Simulation summary

NdTl (Pm$\bar{3}$m)
functional: r2SCAN
one-dimensional rms displacement of Nd atoms at 298 K: 0.122 Å
one-dimensional rms displacement of Tl atoms at 298 K: 0.136 Å

Mg$_4$B$_6$O$_{12}$S (I$\bar{4}$3m)
functional: r2SCAN
one-dimensional rms displacement of Mg atoms at 298 K: 0.078 Å
one-dimensional rms displacement of B atoms at 298 K: 0.064 Å
one-dimensional rms displacement of O atoms at 298 K: 0.072 Å
one-dimensional rms displacement of S atoms at 298 K: 0.080 Å

La5Ni6In11 (Cmmm)
functional: r2SCAN
one-dimensional rms displacement of La atoms at 298 K: 0.091 Å
one-dimensional rms displacement of Ni atoms at 298 K: 0.100 Å
one-dimensional rms displacement of In atoms at 298 K: 0.092 Å

CsMnF$_4$·2H$_2$O (C2/c)
functional: r2SCAN+U
one-dimensional rms displacement of Cs atoms at 298 K: 0.165 Å
one-dimensional rms displacement of Mn atoms at 298 K: 0.129 Å
one-dimensional rms displacement of O atoms at 298 K: 0.168 Å
one-dimensional rms displacement of H atoms at 298 K: 0.192 Å
one-dimensional rms displacement of F atoms at 298 K: 0.166 Å

Ca$_2$ZrMoO$_6$ (P2$_1$/c)
functional: r2SCAN+U
one-dimensional rms displacement of Ca atoms at 298 K: 0.084 Å
one-dimensional rms displacement of Zr atoms at 298 K: 0.058 Å
one-dimensional rms displacement of Mo atoms at 298 K: 0.054 Å
one-dimensional rms displacement of O atoms at 298 K: 0.082 Å

Ba6O5F (C2/m)
functional: r2SCAN
one-dimensional rms displacement of Ba atoms at 298 K: 0.093 Å
one-dimensional rms displacement of O atoms at 298 K: 0.112 Å
one-dimensional rms displacement of F atoms at 298 K: 0.121 Å

MnAlSiO5 (Pnnm)
functional: r2SCAN+U
one-dimensional rms displacement of Mn atoms at 298 K: 0.066 Å
one-dimensional rms displacement of Al atoms at 298 K: 0.061 Å
one-dimensional rms displacement of Si atoms at 298 K: 0.058 Å
one-dimensional rms displacement of O atoms at 298 K: 0.074 Å

Rb$_2$Mn$_3$Se$_4$ (Ibam)
functional: r2SCAN+rVV10
one-dimensional rms displacement of Rb atoms at 298 K: 0.148 Å
one-dimensional rms displacement of Mn atoms at 298 K: 0.118 Å
one-dimensional rms displacement of Se atoms at 298 K: 0.120 Å

La$_3$BeVS$_7$ (P6$_3$)
functional: r2SCAN
one-dimensional rms displacement of La atoms at 298 K: 0.097 Å
one-dimensional rms displacement of Be atoms at 298 K: 0.103 Å
one-dimensional rms displacement of V atoms at 298 K: 0.085 Å
one-dimensional rms displacement of S atoms at 298 K: 0.095 Å

LaFeGe3 (I4mm)
functional: r2SCAN
one-dimensional rms displacement of La atoms at 298 K: 0.082 Å
one-dimensional rms displacement of Fe atoms at 298 K: 0.072 Å
one-dimensional rms displacement of Ge atoms at 298 K: 0.088 Å

NdMnSbO (P4/nmm)
functional: r2SCAN
one-dimensional rms displacement of Nd atoms at 298 K: 0.082 Å
one-dimensional rms displacement of Mn atoms at 298 K: 0.101 Å
one-dimensional rms displacement of Sb atoms at 298 K: 0.095 Å
one-dimensional rms displacement of O atoms at 298 K: 0.085 Å

Ho$_2$SiO$_4$S (Pbcm)
functional: r2SCAN
one-dimensional rms displacement of Ho atoms at 298 K: 0.068 Å
one-dimensional rms displacement of Si atoms at 298 K: 0.059 Å
one-dimensional rms displacement of O atoms at 298 K: 0.075 Å
one-dimensional rms displacement of S atoms at 298 K: 0.090 Å

BiSb$_2$Te$_3$ (P$\bar{3}$m1)
functional: r2SCAN+rVV10
one-dimensional rms displacement of Bi atoms at 298 K: 0.121 Å
one-dimensional rms displacement of Sb atoms at 298 K: 0.121 Å
one-dimensional rms displacement of Te atoms at 298 K: 0.107 Å

Cu2FeSnSe4 (I-42m)
functional: r2SCAN
one-dimensional rms displacement of Cu atoms at 298 K: 0.132 Å
one-dimensional rms displacement of Fe atoms at 298 K: 0.109 Å
one-dimensional rms displacement of Sn atoms at 298 K: 0.102 Å
one-dimensional rms displacement of Se atoms at 298 K: 0.104 Å

Ba2SrFe2O6 (I4/mmm)
functional: r2SCAN+U
one-dimensional rms displacement of Ba atoms at 298 K: 0.076 Å
one-dimensional rms displacement of Sr atoms at 298 K: 0.074 Å
one-dimensional rms displacement of Fe atoms at 298 K: 0.068 Å
one-dimensional rms displacement of O atoms at 298 K: 0.086 Å

ThCr2Si2-type LaPd$_2$As$_2$
functional: r2SCAN
one-dimensional rms displacement of La atoms at 298 K: 0.089 Å
one-dimensional rms displacement of Pd atoms at 298 K: 0.137 Å
one-dimensional rms displacement of As atoms at 298 K: 0.107 Å

CoNiSi (Pnma)
functional: r2SCAN
one-dimensional rms displacement of Co atoms at 298 K: 0.066 Å
one-dimensional rms displacement of Ni atoms at 298 K: 0.068 Å
one-dimensional rms displacement of Si atoms at 298 K: 0.071 Å

aragonite-type NdBO$_3$
functional: r2SCAN
one-dimensional rms displacement of Nd atoms at 298 K: 0.069 Å
one-dimensional rms displacement of B atoms at 298 K: 0.073 Å
one-dimensional rms displacement of O atoms at 298 K: 0.087 Å

CaAg2MgF6 (P21/c)
functional: r2SCAN
one-dimensional rms displacement of Ag atoms at 298 K: 0.132 Å
one-dimensional rms displacement of Ca atoms at 298 K: 0.096 Å
one-dimensional rms displacement of Mg atoms at 298 K: 0.090 Å
one-dimensional rms displacement of F atoms at 298 K: 0.138 Å

TaVO$_5$ (P2$_1$/c)
functional: r2SCAN
one-dimensional rms displacement of Ta atoms at 298 K: 0.072 Å
one-dimensional rms displacement of V atoms at 298 K: 0.071 Å
one-dimensional rms displacement of O atoms at 298 K: 0.123 Å

Mn$_3$C (Pnma)
functional: r2SCAN
one-dimensional rms displacement of Mn atoms at 298 K: 0.069 Å
one-dimensional rms displacement of C atoms at 298 K: 0.085 Å

B2 ScRh
functional: r2SCAN
one-dimensional rms displacement of Sc atoms at 298 K: 0.073 Å
one-dimensional rms displacement of Rh atoms at 298 K: 0.070 Å

CdGeN2 (I-42d)
functional: r2SCAN
one-dimensional rms displacement of Cd atoms at 298 K: 0.079 Å
one-dimensional rms displacement of Ge atoms at 298 K: 0.058 Å
one-dimensional rms displacement of N atoms at 298 K: 0.071 Å

Sc$_2$S$_3$ (Pnma)
functional: r2SCAN
one-dimensional rms displacement of Sc atoms at 298 K: 0.095 Å
one-dimensional rms displacement of S atoms at 298 K: 0.095 Å